{"formula": "orthorhombic MgHf₂O₅", "sg": "Cmcm, #63", "case": "Mg vacancy defect", "xc": "r²SCAN with HSE06 band edges", "(2-/1-) CTL above the VBM [eV]": 2.25, "(2-/1-) CTL below the CBM [eV]": 4.20}